DFT results

We ran ωB97M-V//ωB97X-D3(BJ) on the gas-phase dissociation TiMeCl2⁻ → TiMeCl⁻ + Cl (remark: not checked against measurements; a ground state's spin is unsure) and found that its ΔE_diss(0 K) is 5.37 eV.

We ran r2SCAN+rVV10 on ZnEt2 adsorbed on bare Si0.5Ge0.5(100), with buckled dimers (p(2×2)) (coverage 0.82 per nm², reacted: split into ZnC2H5 (on Ge) and C2H5 (on Si), 1 Zn-C bond opened) (remark: this method missed its lab check; one random arrangement of the alloy; other products may be lower) and found that its reactive adsorption energy from the gas (negative if exothermic) is -2.84 eV.

We ran HSE06//r2SCAN+rVV10 on Si(111):H, one H on each top Si atom, after substituting I for 7.8 H per nm² (1.15 nm² cell) (remark: r2SCAN+rVV10 missed its lab check on level shifts) and found that its modification-induced vacuum level shift, measured against the potential deep inside the slab is 0.39 eV.

We ran transition-state theory on rev-vdW-DF2//r2SCAN+rVV10 on methoxytrimethylsilane adsorbed on pristine Ru(0001) (1.01 nm² cell) (remark: this method missed its lab check on desorption) and found that its Ea(molecular desorption, 250 °C) in the Arrhenius rate law is 0.69 eV, its log10 of the molecular desorption rate constant in s⁻¹ at 150 °C is 9.7, its log10 of the molecular desorption rate constant in s⁻¹ at 250 °C is 11.3, its log10 of the molecular desorption rate constant in s⁻¹ at 350 °C is 12.4 and its log10 of the molecular desorption rate constant in s⁻¹ at 450 °C is 13.1.

When F interstitial in amorphous In-Ga-Zn-O (In:Ga:Zn = 3:1:1) (at a site where it rests at charge -1 as a fluoride ion, with F bonded to In at 2.15 Å, In at 2.27 Å, In at 2.38 Å, Fermi level at the conduction band minimum, against ½F2) is calculated with DFT-HSE06 (remark: a learned potential made the glass; not checked against measurements; one site in one model; includes a lasting rearrangement of the glass), the defect formation energy, q = -1 is -2.62 eV.

We ran rev-vdW-DF2 on a bilayer van der Waals heterostructure of SnS₂ on GaSe with parallel AbbA BcA stacking (sites lettered from the bottom, anions in capitals, strained to a common lattice) (remark: not checked against measurements) and found that its VB edge position relative to E_vac on the upper side is -6.128 eV and its vacuum-aligned CBM (top-side vacuum reference) is -5.531 eV.

We ran ωB97M-V//r2SCAN+rVV10 on the reaction HexSH → C6H13S* + H* (by S-H scission, opening one of the surface's Si-N bonds; HexSH = hexanethiol) on a-Si₃N₄ surface bearing 4.3 NH₂ groups and 4.3 NH groups per nm² (1.16 nm² cell) (remark: r2SCAN+rVV10 missed its lab check on barriers; its edge-sharing tetrahedra may be unusually reactive; one patch of a glass that a learned potential made; the slab has a lower form) and found that its ΔE‡ (from the adsorbed state) is 0.88 eV and its ETS relative to the separated reactants is -0.02 eV.

When the reaction [C8H17S]* + MoCl5 → Cl* + [C8H17S]MoCl4 at a full inhibitor layer of 1-octanethiol (bound by OctSH + OH* → C8H17S* + H2O; 4.5 per nm²), less one molecule per cell, on a-Al₂O₃ slab with 7.2 surface OH per nm² (1.11 nm² cell, gas at 10 Pa) is calculated with transition-state theory on rev-vdW-DF2//r2SCAN+rVV10 (remark: not checked against measurements; from a constrained structure, not a true saddle; in the adsorbed product the ligand only bridges to the surface; one patch of a glass that a learned potential made; the slab has a lower form; the true top may be higher; with estimated vibrations), the log10 kr (reverse reaction, kr in s⁻¹) at 400 °C is 7.0.

We ran r2SCAN-D4//ωB97X-D3(BJ) on the gas-phase dissociative ionization e⁻ + ReOF2 → ReF2⁺ + O + 2 e⁻ (remark: not checked against measurements) and found that its Eth (thermochemical, 0 K) is 16.05 eV.

We ran r2SCAN+rVV10 on atomic O adsorbed on bare Pd(111) (coverage 0.95 per nm²) and found that its total Bader charge summed over the adsorbate atoms, net of nuclear charge is -0.74 e, its change in work function on adsorption (ΔΦ) is 0.11 eV and its adsorbate spin magnetic moment from Hirshfeld partitioning (absolute value) is 0.00 μ_B.

When a Ge atom (bonded to 4 Br) of gaseous germanium tetrabromide (GeBr4) (isolated molecule) is calculated with HSE06 ΔSCF on r2SCAN+rVV10 geometries (remark: a 3p hole stands in for the 3d one), the EB(Ge 3d5/2) (E_vac = 0, calibrated to one experimental line) is 38.94 eV and the XPS chemical shift of Ge 3d5/2 vs. Ge bonded to 4 H in GeH₄(g) is 2.09 eV.

When B2(ads) → 2 B(ads) on Mo(321) is calculated with RPBE//rev-vdW-DF2, the barrier height from the adsorbed reactant to the transition state is 1.05 eV.